We ran r2SCAN+rVV10 on GaMe3 adsorbed on bare α-Al2O3(1-102) (not dissociated, surface concentration 0.82E14 cm-2) and found that its Q$_{Bader}$(adsorbate), net is -0.08 e and its adsorption-induced vacuum level shift is -0.20 eV.

We ran rev-vdW-DF2 on cyclo[C(CH3)(O)CHCCHCH] adsorbed on Rh(100) and found that its adsorbate net charge from Bader charge analysis is -0.76 e, its work function change upon adsorption at one adsorbate per 1.16 nm² is -0.67 eV and its highest-frequency harmonic mode of the adsorbate is 3057 cm-1.

We ran rev-vdW-DF2 on adsorbed SiH$_2$Cl on Si-terminated Mo$_3$Si(110) carrying 8.9 pre-adsorbed Cl per nm² (1.35 nm² of surface per periodic cell) and found that its adsorbate net charge from Bader charge analysis is 0.17 e, its Δφ on adsorption is 0.02 eV and its highest-frequency harmonic mode of the adsorbate is 2195 cm-1.

When adsorbed cyclo-C(CH$_2$C)CHCHCHCH on the (100) surface of iridium is calculated with rev-vdW-DF2, the adsorbate net charge from Bader charge analysis is -0.34 e, the work function change upon adsorption at one adsorbate per 1.19 nm² is -1.15 eV and the highest-frequency harmonic mode of the adsorbate is 3062 cm-1.

We ran rev-vdW-DF2 on CH$_3$* on N(CH$_3$)$_2$-precovered Mo(110), 4.5 N(CH$_3$)$_2$ nm⁻² (1.12 nm² of surface per periodic cell) (remark: the layer rearranges into a higher form than its reference, and a lower one may exist) and found that its adsorbate net charge from Bader charge analysis is -0.53 e, its Δφ on adsorption is -0.04 eV and its highest-frequency harmonic mode of the adsorbate is 2969 cm-1.

When CH$_3$CNHCH$_3$ adsorbed on the Co/Si-terminated CoSi$_2$(110) surface is calculated with rev-vdW-DF2, the adsorbate net charge from Bader charge analysis is -0.58 e, the work function change upon adsorption at one adsorbate per 1.21 nm² is -0.96 eV and the highest-frequency harmonic mode of the adsorbate is 3191 cm-1.

When HfH(NH)F adsorbed on the Hf/N-terminated HfN(100) surface is calculated with rev-vdW-DF2, the adsorbate net charge from Bader charge analysis is -0.60 e, the work function change upon adsorption at one adsorbate per 1.03 nm² is 1.00 eV and the highest-frequency harmonic mode of the adsorbate is 3437 cm-1.

We ran rev-vdW-DF2 on SiH3SiH2SiH2 adsorbed on Si-terminated PtSi(011) (axes b < a < c) precovered with 3.8 CH3 per nm² (1.58 nm² of surface per periodic cell) and found that its adsorbate net charge from Bader charge analysis is 0.01 e, its Δφ on adsorption is 0.12 eV and its highest-frequency harmonic mode of the adsorbate is 2162 cm-1.